First-principles data

α-aluminium oxide (space group #167), hafnium at the aluminum position paired with zirconium at the aluminum position, charge +1, spin 1/2, about C3 symmetry, nucleus: O with 3 Al at 1.84 to 1.99 Å and 1 Zr at 2.02 Å, 2.02 Å from the atom with the most spin, mean of 3 alike by HSE06 => principal component of A(¹⁷O) with the smallest absolute value -0.09 MHz, intermediate-magnitude principal value of the ¹⁷O hyperfine tensor 0.16 MHz, largest-magnitude principal value of the ¹⁷O hyperfine tensor -7.25 MHz, core-polarisation term of the isotropic ¹⁷O HFCC 1.10 MHz
a free-standing (101) film of 6 cation layers cut from tetragonal (P42/nmc) ZrO2, indexed on a 3.6 × 3.6 × 5.2 Å cell, bare, doped with 1 Sn for Zr per 45 Å² cell, dopants in the middle layers by one-shot HSE06 on r2SCAN+rVV10 orbitals and geometries (remark: not checked against measurements; the k-mesh can miss a band edge) => ionisation energy I (mean of top and bottom faces) 7.88 eV, mean electron affinity of the two faces 2.43 eV, calculated electronic band gap (counting any surface states) 5.45 eV
W(NtBu)2(NMe2)2 adsorbed on bare AlN(10-10), undissociated, 0.59 molecules/nm² by r2SCAN+rVV10 (remark: at best metastable, as a reacted form is lower in r2SCAN+rVV10) => adsorbate net charge from Bader analysis -0.34 e, adsorbate-induced shift of the vacuum level -0.93 eV
ordered Hf₀.₅Zr₀.₅O₂ (space group #7), aluminum at the zirconium position paired with tungsten at the hafnium position, polar orthorhombic phase, Hf and Zr in alternate (001) planes, charge -2, spin 3/2, about C1 symmetry, nucleus: Hf with 7 O at 2.05 to 2.23 Å, 3.44 Å from the atom with the most spin by DD-PBE0 on HSE06 geometries (remark: hardly checked against measurements for such a metal; the isotropic part lacks core polarization) => ¹⁷⁷Hf Fermi contact hyperfine interaction 5.67 MHz, ¹⁷⁷Hf dipolar HFC A_dip (A∥ = A_iso + 2A_dip) 0.24 MHz
amorphous indium zinc oxide with an atomic In:Zn ratio of 1:3, metal with a share of the trapped electrons at interstitial H (charge -1; with two electrons trapped on metals) by LAK ΔSCF on r2SCAN geometries (remark: not checked against measurements; a learned potential made the glass; without the cell's charged background, about 0.2 eV higher per unit of positive charge; most sites may ionize in a larger cell; most sites include a lasting rearrangement of the glass; most sites are probably less stable than at charge +1) => average In 3d chemical shift at 25 indium sites from the mean indium binding energy in the defect-free film -0.56 eV, lowest In 3d binding energy shift among 25 In sites with respect to the In average in the defect-free film -0.96 eV, highest In 3d core-level shift among 25 In sites, relative to the mean In 3d binding energy of the defect-free film -0.20 eV, site-averaged In 3d CLS in 3-fold oxygen coordination (7 sites, site BE minus mean In BE in the defect-free film) -0.59 eV, site-averaged In 3d CLS in 4-fold oxygen coordination (15 sites, site BE minus mean In BE in the defect-free film) -0.58 eV, site-averaged In 3d CLS in 5-fold oxygen coordination (3 sites, site BE minus mean In BE in the defect-free film) -0.40 eV
indium(III) phosphide (InP), platinum at the indium position, ground-state structure at each charge state q by DD-r2SCAN (remark: the spin is unsure) => (0/-1) CTL above the VBM 0.90 eV, pressure coefficient of ε(0/-1) − E_V -5 meV/GPa, pressure coefficient of the (0/-1) transition level relative to the conduction band, as depth below the CBM 93 meV/GPa
ZnF₂(101), reaction Zn* + 2 F* + SiCl4(g) → Zn vacancy + ZnFCl(g) + SiFCl3(g) at a top Zn atom (originally bonded to 5 F), 1.32 nm² supercell by rev-vdW-DF2//r2SCAN+rVV10 (remark: r2SCAN+rVV10 missed its lab check on which materials etch) => overall energy of reaction per atom etched 1.90 eV
[WO₂Cl₂(H₂O)₂]/[WOCl₂(OH)₂(H₂O)]⁻ couple in aqueous solution by ωB97M-V/C-PCM//B3LYP-D4 with no outer waters and a literature proton hydration energy (remark: the same calculation in ωB97M-V/SMD missed its lab check) => standard electrode potential relative to the standard hydrogen electrode (SHE) 0.26 V
polar orthorhombic Hf₀.₅Zr₀.₅O₂ (S.G. 29, Pca21), 1.56% O site vacancies, uncompensated, (111) film, +2% biaxial strain, Hf₁₆Zr₁₆O₆₃ SQS cell, homogeneous polarization switching with polar and spacer layers interchanged by r2SCAN+rVV10 (remark: this method missed its lab check; another path to the same state is lower; real films switch at far lower fields) => intrinsic coercive field for forward switching, from the steepest slope of the energy path 14.2 MV/cm, theoretical intrinsic coercivity from the steepest slope of the polarization-reversal path, backward 12.9 MV/cm
tungstic oxide (WO₃) (space group #14), manganese at the tungsten position, chemical potentials referenced to the elemental phases by rev-vdW-DF2 with HSE06 band edges (remark: not checked against measurements) => defect formation energy E^f for a mid-gap Fermi level 5.08 eV, thermodynamically stable charge state at E_F = E_VBM + E_g/2 -1 e
stibnite (antimony(III) sulfide), rhenium at the antimony position, substitutional on Wyckoff letter c (multiplicity 4), sulfur coordination number 6, mean neighbour distance 2.84 Å by r2SCAN+rVV10 (remark: this charge state isn't settled) => minimum Re–S interatomic distance in charge state -2 2.37 Å, Δr(Re) from the lattice site, q = -2 0.11 Å, minimum Re–S interatomic distance in charge state -3 2.35 Å, Δr(Re) from the lattice site, q = -3 0.11 Å
oxygen vacancy near the a-HfO₂/a-SiO₂ interface (model 2), 0.3 Å into the amorphous HfO2 from interface 1, total charge 0, reaction: the O vacancy + H2 → 2 H on its cations by RPBE (remark: one path at one site in one model; the H2 is bound to the site; may include a change elsewhere in the stack; a doubtful saddle; no saddle lies above both ends; not checked against measurements) => energy of the transition state with respect to the neutral site plus free H₂ 1.24 eV
zirconium trialuminide (ZrAl₃) (space group #139), D0₂₃, shear on the (001) plane in the [010] direction, remaining stress components relaxed to zero by r2SCAN => effective elastic constant of the slowest sound wave at shear strain γ = 23.4% 14.6 GPa
amorphous indium gallium zinc oxide with an atomic ratio of In:Ga:Zn = 4:1:1, O atom (bonded to 2 In and 1 Ga at 1.91 to 2.13 Å), undefected host, quenched structure no. 5 by r2SCAN (remark: such values missed their lab check; a learned potential made the glass) => ¹⁷O quadrupolar coupling constant C_Q 5.29 MHz, electric-field-gradient (EFG) asymmetry η 0.34
HfCp(NMe2)3 adsorbed on fluorinated bixbyite In2O3(111), with 3.4 bridging F per nm², undissociated, 0.56 molecules/nm² by ωB97M-V//r2SCAN+rVV10 (remark: not checked against measurements; a bond of the surface opens) => electronic adsorption energy ΔE_ads, exothermic negative -2.79 eV
alpha-quartz SiO2 (space group P3221), Sn on Si's site next to interstitial F, in its lowest form at each charge by DD-r2SCAN (remark: the supercell may bias an open shell's anisotropy; not checked against measurements) => P_min (q = 0), lowest principal value of the elastic dipole tensor P_ij (P > 0 for expansion) 2.7 eV, intermediate principal elastic dipole component, charge 0 (sign convention: positive = expansive) 5.7 eV, largest principal value of the elastic dipole tensor in charge state 0 (positive for lattice expansion) 13.0 eV
polar o-Hf₀.₅Zr₀.₅O₂ co-doped on the cation sublattice with Ba (6.25%) and Nb (12.5%), unstressed, disorder represented by a single Hf₁₃Zr₁₃Nb₄Ba₂O₆₄ quasirandom cell by PBEsol => one third of the trace of the static dielectric tensor at fixed strain 28.2, static dielectric tensor component ε_11 at fixed strain, with 1 along the long axis a 24.9, ε_22^S (static) 31.3, static relative permittivity ε_r along the polar c-axis at constant strain 28.3
wurtzite ZnO(101̄0) face after fluorination to 11.9 F atoms per nm², surface O atom (bonded to 3 Zn; 2.7 Å below the adsorbate-free surface's top heavy atom) beside intact adsorbed iPrOH, adsorbate coverage of 0.75 per nm² by r2SCAN ΔSCF on r2SCAN+rVV10 geometries (remark: its lab check passed, but had no case like this; the surface is metastable, as it has a lower form; a bond of the surface opens) => E_B(O 1s) (adsorbate-free surface E_vac = 0, calibrated to one experimental line) 536.57 eV, O 1s chemical shift referenced to the substrate's own O 1s line -0.60 eV, ΔBE_initial(O 1s) vs. substrate peak -0.84 eV, final-state contribution to the O 1s core-level shift relative to the substrate peak 0.24 eV
HF attack on a WO₂(OH)-OWO₂OH cluster representing WO₃ with W–O bond rupture in aqueous medium, 1 M etchant, 2 extra explicit solvent waters, competing path to the lowest found, bond from metal to incoming group forms first by LC-ωPBE-D3(BJ)/SMD//B3LYP-D4 (remark: this method missed its lab check; the vibrations don't confirm a saddle; the metal has fewer neighbors than in many solids, so may react far more easily than its film; the metal may hold too few waters; ωB97M-V's barriers on metals are below measured ones; forms with a further bridge, which can be much lower, were left out) => overall free-energy barrier ΔG‡ (25 °C, largest climb from the reactants or any earlier minimum) 48.1 kJ mol⁻¹
6-layer stack of WSe₂ in AbA BcB AbA BcB CaC BcB stacking, atomic planes listed from the bottom, A/B/C for anions and a/b/c for cations by optB86b-vdW (remark: not checked against measurements; sensitive to the choice of valence shells) => out-of-plane distance between the interfacial atomic planes of layers 1 and 2 from the bottom 3.196 Å, out-of-plane distance between the interfacial atomic planes of layers 2 and 3 from the bottom 3.196 Å, out-of-plane distance between the interfacial atomic planes of layers 3 and 4 from the bottom 3.198 Å, out-of-plane distance between the interfacial atomic planes of layers 4 and 5 from the bottom 3.196 Å, out-of-plane distance between the interfacial atomic planes of layers 5 and 6 from the bottom 3.196 Å
reaction Ni(iPr-dad)2(g) + 6 N2H4(g) → Ni(s) + 16 HCN(g) + 20 H2(g), iPr-dad: 1,4-diisopropyl-1,4-diazabutadiene by ωB97M-V with measured sublimation enthalpies (remark: this method missed its lab check) => enthalpy change of the reaction at 298 K 17.79 eV
Ru_Sc substitutional defect at the coincidence-site interface of Al₃Sc(111) and TiN(111), the latter N-terminated, solute occupying the most open Sc site, one per 0.87 nm², surface cells matched 1:4, rotated by 0°, TiN strained -3.4% and -3.4% by r2SCAN (remark: not checked against measurements; an idealized interface, with no sites tried inside the TiN) => bulk-to-segregation-site energy difference for the solute, substitutional in bulk Al₃Sc as reference (negative = exothermic segregation) -0.44 eV
H₃PO₄ attack on a Sn(OH)₃-OSn(OH)₃ cluster representing SnO₂ with Sn–O bond rupture in aqueous medium, 4 additional explicit H₂O, etchant at 1 mol L⁻¹, path starting with binding of the new group at the metal center by ωB97M-V/SMD//B3LYP-D4 (remark: this method missed its lab check; no saddle was found, so a constrained structure stands in for it; includes the metal's uptake of water; the metal may hold too few waters; forms with a further bridge, which can be much lower, were left out) => relative free energy of TS2 at 25 °C (Sn-O cleavage, separated reactants taken as zero) -79.7 kJ mol⁻¹
fourth transition state in the aqueous cleavage of the Si-O bond of Si(NH2)(OH)2-OSiH3 (a cluster model of silicon oxynitride) by H2F3⁻, 3 further explicit waters, etchant at 1 mol/L, associative path; at this point: Si-O breaks by ωB97M-V/SMD//B3LYP-D4 => Wiberg bond order between the central Si and the leaving O 0.17, intrinsic atomic orbital (IAO) charge on the Si center 1.92 e, IAO charge q(O) of the leaving atom -0.89 e